Computed values

Within PBE, monoclinic RbKDy2S4 (C2/m, #12) is found to have a density of states within about 0.2 eV of the Fermi level of 1.207 states/eV per atom, a spin polarisation near the Fermi level of -100 % and a largest spin moment on one atom of 4.814 μB. Within PBE, tetragonal La2CuAl (P4/mmm, #123) (-1% uniaxial strain along [001]) is found to have a density of states within about 0.2 eV of the Fermi level of 0.873 states/eV per atom, a mean Fermi velocity of 3.177 10⁵ m/s, an energy relative to the unstrained cell of 0.430 meV/atom and a uniaxial stress, positive in tension of -0.461 GPa. tetragonal Ba2RuVO6 (P4/mmm, #123) was studied in PBE, where its density of states within about 0.2 eV of the Fermi level equals 0.348 states/eV per atom and its largest spin moment on one atom equals 0.945 μB. Within PBE, trigonal TiNbVN3 (P3m1, #156) (+1.6% biaxial strain in the (11-20) plane) is found to have a density of states within about 0.2 eV of the Fermi level of 0.485 states/eV per atom, an energy relative to the unstrained cell of 10.49 meV/atom and a mean in-plane stress, positive in tension of 10.56 GPa. Within LDA, trigonal AuCu3Sn4 (P-3m1, #164) (+3.6% shear strain between [11-20] and [1-100]) is found to have a density of states within about 0.2 eV of the Fermi level of 0.355 states/eV per atom. tetragonal Ba2FeNbO6 (P4/mmm, #123) (+0.75% biaxial strain in the (001) plane) was studied in PBE, where its density of states within about 0.2 eV of the Fermi level equals 0.239 states/eV per atom, its spin polarisation near the Fermi level equals -41.20 % and its largest spin moment on one atom equals 3.530 μB. Ge2InGaSe5 (P3m1) was studied in rev-vdW-DF2 (remark: doubtful), where its density of states within about 0.2 eV of the Fermi level equals 0.097 states/eV per atom. Within PBEsol+SOC, hexagonal TiB2 (P6/mmm, #191) (on the lattice of HfB2) is found to have a density of states within about 0.2 eV of the Fermi level of 0.150 states/eV per atom and a mean Fermi velocity of 4.298 10⁵ m/s. orthorhombic VNbO4 (Cmmm, #65) was studied in PBE, where its density of states within about 0.2 eV of the Fermi level equals 0.557 states/eV per atom, its spin polarisation near the Fermi level equals 82.29 % and its largest spin moment on one atom equals 1.482 μB. Within rev-vdW-DF2, hexagonal GeSe (P63/mmc, #194) is found to have a density of states within about 0.2 eV of the Fermi level of 0.137 states/eV per atom and an energy relative to the R3m structure of 84.69 meV/atom. Within PBEsol+SOC, hexagonal WC (P-6m2) is found to have a density of states within about 0.2 eV of the Fermi level of 0.147 states/eV per atom. orthorhombic Ag2Te (Cmce, #64) was studied in LDA, where its density of states within about 0.2 eV of the Fermi level equals 0.111 states/eV per atom. Within PBEsol, PbSi5 (P3m1) (+2.4% uniaxial strain along [0001]) is found to have a density of states within about 0.2 eV of the Fermi level of 0.190 states/eV per atom, an energy relative to the unstrained cell of 4.792 meV/atom and a uniaxial stress, positive in tension of 2.524 GPa. hexagonal Ti4InAlN2 (P-6m2, #187) (-2.4% biaxial strain in the (11-20) plane) was studied in LDA, where its density of states within about 0.2 eV of the Fermi level equals 0.466 states/eV per atom. Within PBE+D2, trigonal CaAl2Ge2 (P-3m1, #164) is found to have a density of states within about 0.2 eV of the Fermi level of 0.116 states/eV per atom. Within r2SCAN, Ti2IrPdSi4 (Pm) (-3% biaxial strain in the (001) plane) is found to have a density of states within about 0.2 eV of the Fermi level of 0.550 states/eV per atom, an energy relative to the unstrained cell of 9.025 meV/atom and a mean in-plane stress, positive in tension of -2.999 GPa. Within PBEsol, CuZr2 (C2/m) (-3.6% biaxial strain in the (010) plane) is found to have a density of states within about 0.2 eV of the Fermi level of 1.063 states/eV per atom, an energy relative to the unstrained cell of 25.38 meV/atom and a mean in-plane stress, positive in tension of -5.640 GPa. Within PBEsol, rhombohedral ZrNb4C2N3 (R3m, #160) (-0.8% biaxial strain in the (0001) plane) is found to have a density of states within about 0.2 eV of the Fermi level of 0.394 states/eV per atom, an energy relative to the unstrained cell of 2.219 meV/atom and a mean in-plane stress, positive in tension of -3.973 GPa. hexagonal MoRu (P-6m2, #187) (+2% uniaxial strain along [11-20], other dimensions held) was studied in LDA, where its density of states within about 0.2 eV of the Fermi level equals 0.950 states/eV per atom and its mean Fermi velocity equals 4.844 10⁵ m/s. Within LDA, CoPt2RuSi4 (Pm) is found to have a density of states within about 0.2 eV of the Fermi level of 0.295 states/eV per atom and a largest spin moment on one atom of 0.002 μB. Within LDA, monoclinic CoNi2Cu3Sn2 (Pm, #6) (-1.5% uniaxial strain along [100]) is found to have a density of states within about 0.2 eV of the Fermi level of 0.591 states/eV per atom, an energy relative to the unstrained cell of 1.156 meV/atom and a uniaxial stress, positive in tension of -1.833 GPa. Within PBEsol, HfTaNb2C4 (C2/m) (-2% biaxial strain in the (001) plane) is found to have a density of states within about 0.2 eV of the Fermi level of 0.314 states/eV per atom, an energy relative to the unstrained cell of 21.38 meV/atom and a mean in-plane stress, positive in tension of -15.01 GPa. Within r2SCAN, trigonal TiNi3Al2 (P-3m1, #164) is found to have a density of states within about 0.2 eV of the Fermi level of 0.340 states/eV per atom. InAlBi2 (Pmmm) (+5.4% shear strain between [001] and [100]) was studied in PBEsol+D3, where its density of states within about 0.2 eV of the Fermi level equals 0.457 states/eV per atom and its mean Fermi velocity equals 9.486 10⁵ m/s.